With r²SCAN, we obtain for NiSeCl [Pmmn] (remark: With all its spins parallel, the crystal lies 19 meV per spin above this order in r2SCAN+rVV10, which is far less than in the model. So its spins don't follow the model, and none of these values can be relied on) a θ_CW of -130 K.